Computed values

At the r²SCAN+rVV10 level, orthorhombic VF5 (P2_12_12_1) shows a calculated band-gap energy of 3.46 eV.
According to r²SCAN+rVV10, Fr2YInCl6 (Fm-3m) has a position of the highest-frequency peak in the chlorine NQR spectrum of 3.64 MHz.
At the r2SCAN level, tetragonal Ag2Sn (I4/mmm) shows a worst-axis resistivity scaling figure of merit ρ_0 × λ of 14.7 ×10⁻¹⁶ Ω m².
According to r2SCAN, Sr4Pd3P (Pmm2) has a reflectivity (450 nm) of 37 %, a reflectivity (550 nm) of 37 %, a reflectivity (633 nm) of 39 % and a reflectivity (650 nm) of 40 %.
According to r2SCAN, tetragonal ScTiZnAl (I-4m2) has an occupation n_3p per Al atom of 2.8 and a DOS-weighted average of E − E_F over occupied Al 3p states of -2.53 eV.
According to r2SCAN, tetragonal Ta4VSi3 (I4/mcm) has a reflectivity (450 nm) of 53 %, a reflectivity (550 nm) of 54 %, a reflectivity (633 nm) of 57 % and a reflectivity (650 nm) of 57 %.
According to r²SCAN+rVV10 shifted to the HSE06 gap, KLiTlCl3 (P21/m) has an E_onset (direct absorption, α = 1/μm) of 5.07 eV, a calculated absorption onset energy minus bandgap of 0.30 eV, an E_onset (direct absorption, α = 10/μm) of 5.16 eV, an absorption coefficient at 589 nm from direct transitions of 0.00 per μm and an ideal PCE at 0.5 μm absorber thickness (direct transitions only) of 0.0 %.
At the r2SCAN level, tetragonal Sr3Cu2Fe2O5Se2 (I4/mmm) shows a bulk elastic modulus of 99 GPa.
At the r2SCAN level, Cr2Fe3Ge2 (R3m) shows an avg. Bader charge (Cr) of 0.63 e, an avg. Bader charge (Fe) of 0.05 e and an avg. Bader charge (Ge) of -0.71 e.
At the r2SCAN level, Y2RuCu (P4/mmm) shows an Y–Ru nearest-neighbor distance of 2.93 Å and an Y–Cu nearest-neighbor distance of 3.02 Å.
At the r2SCAN level, monoclinic TlBa4Bi3O12 (C2/m) shows a Bi–O nearest-neighbor distance of 2.12 Å, a Tl–O nearest-neighbor distance of 2.25 Å and a Ba–O nearest-neighbor distance of 2.68 Å.
At the HSE06 level, β-In(IO3)3 shows a calculated direct band gap of 4.54 eV, a calculated E_g (with SOC) of 4.45 eV and a calculated E_g^dir (with SOC) of 4.51 eV.
According to r2SCAN, hexagonal HfNiP (P-6m2) has a bare conduction-electron plasma energy E_p of 4.65 eV, a lowest unscreened intraband plasma energy over electric-field directions of 4.57 eV, a first (lowest) plasmon energy of 20.60 eV, a solar absorptance at zero transmittance of 53 %, a T_lum (film thickness 10 nm) of 35 % and a width of the hyperbolic frequency range of 0.00 eV.
At the r2SCAN level, rhombohedral LaCuAu4Al2 (R-3m) shows a bare plasma frequency ω_pl of 5.19 eV, an rms electron group velocity at E_F of 7.62 ×10⁵ m/s, an interconnect figure of merit ρλ of 14.6 ×10⁻¹⁶ Ω m², a ħω_p,min of 3.21 eV, a largest principal value of ω_p of 5.94 eV and a product of resistivity and electron mean free path along the most favourable axis of 11.5 ×10⁻¹⁶ Ω m².
At the r²SCAN+rVV10 level, hexagonal Ba2Mn2Sb2O (P6_3/mmc) shows a VB1–VB2 splitting in the spin channel of the VBM of 0.00 eV.
At the r2SCAN level, Fe3Rh4Cu (R-3m) shows a μ_0M of 1.51 T and a spin polarization of the density of states at the Fermi level of -45 %.
According to r2SCAN, orthorhombic Y4PtAu3 (Pmm2) has a 11 component of the elastic stiffness tensor in Voigt notation of 114 GPa, a 12 component of the elastic stiffness tensor in Voigt notation of 73.9 GPa, a 13 component of the elastic stiffness tensor in Voigt notation of 70.2 GPa, a 22 component of the elastic stiffness tensor in Voigt notation of 135 GPa, a 23 component of the elastic stiffness tensor in Voigt notation of 85.9 GPa and a 33 component of the elastic stiffness tensor in Voigt notation of 147 GPa.
According to r2SCAN, orthorhombic Mg8AgAu2 (Immm) has a color coordinate L* of 87, an a* of -3, a b* (CIELAB color) of -2 and a CIELAB chroma C* of 4.
According to r²SCAN+rVV10, triclinic C7H17Cl3NOTa (P-1) has an E_above_hull of 92 meV per atom, a cohesive energy E_c of 4.27 eV atom⁻¹, a crystallographic density D_x of 2.17 g/cm3 and a formation enthalpy with spin-orbit coupling of -0.480 eV atom⁻¹.
At the r2SCAN level, Sr4AlTaO8 (Cmmm) shows an Al–O nearest-neighbor distance of 1.91 Å, a Ta–O nearest-neighbor distance of 1.96 Å and a Sr–O nearest-neighbor distance of 2.46 Å.
At the r²SCAN+U level, monoclinic Li2FeSiO4 (P2_1/c) shows an occupation n_3d per Fe atom of 6.2, a centroid of the occupied Fe 3d PDOS (E_VBM = 0) of -3.26 eV, an occupation n_3p per Si atom of 0.9, a centroid of the occupied Si 3p PDOS (E_VBM = 0) of -5.53 eV, an occupation n_2p per O atom of 5.3 and a centroid of the occupied O 2p PDOS (E_VBM = 0) of -3.97 eV.
According to r²SCAN+rVV10, La4C2Cl5 (Immm) has an average QTAIM atomic volume of La of 22.3 Å³, an average QTAIM atomic volume of C of 15.3 Å³ and an average QTAIM atomic volume of Cl of 29.8 Å³.
At the r2SCAN level, CaAsP2 (P-1) shows a rigidity modulus of 30.8 GPa, an elastic modulus of 77.2 GPa, a Poisson's ratio ν of 0.25, a crystallographic density D_x of 3.45 g/cm3, a bulk modulus (K) of 51.5 GPa and a universal elastic anisotropy (A_U) of 2.4.
According to r2SCAN, Ca2Ni3PdAs4 (P-4m2) has a color coordinate L* of 76, an a* of 5, a b* (CIELAB color) of 20 and a CIELAB chroma C* of 21.
At the r²SCAN+U level, Li3Fe2GaO6 (P-3m1) shows a magnetization M of 0.00 μ_B/atom.
According to r²SCAN+U, monoclinic RbMn(SO4)2 (C2/m) has an E_above_hull of 0.0 meV per atom and a crystallographic density D_x of 3.12 g/cm3.
At the r²SCAN+rVV10 shifted to the HSE06 gap level, orthorhombic Ba2ZnTeSe5 (Cmc2_1) shows a calculated absorption onset energy minus bandgap of 0.57 eV, an E_onset (direct absorption, α = 10/μm) of 2.00 eV, an absorption coefficient at 589 nm from direct transitions of 18 per μm and an ideal PCE at 0.5 μm absorber thickness (direct transitions only) of 19.6 %.
At the r²SCAN shifted to the HSE06 gap level, monoclinic Na3LiZr2O6 (C2/m) shows an E_onset (direct absorption, α = 1/μm) of 6.30 eV, a calculated absorption onset energy minus bandgap of 0.23 eV, an E_onset (direct absorption, α = 10/μm) of 6.61 eV, an absorption coefficient at 589 nm from direct transitions of 0.00 per μm and an ideal PCE at 0.5 μm absorber thickness (direct transitions only) of 0.0 %.
According to r2SCAN, Mg4Pt5Sn6 (R3m) has a total DOS at the Fermi energy calculated with SOC of 0.39 per eV per atom.
According to r2SCAN, cubic Rb2LiGdF6 (Fm-3m) has an energy separation between the spin-up and spin-down valence band maxima of 0.72 eV and an energy separation between the spin-up and spin-down conduction band minima of 0.91 eV.
At the r2SCAN level, hexagonal ZrPtGa (P-62m) shows a Ga quadrupolar coupling constant C_Q (absolute value) of 10.2 MHz and a position of the highest-frequency peak in the gallium NQR spectrum of 5.68 MHz.
At the r²SCAN+rVV10 level, monoclinic Na6TlSb4 (C2/c) shows an avg. Bader charge (Na) of 0.80 e, an avg. Bader charge (Tl) of -0.12 e and an avg. Bader charge (Sb) of -1.18 e.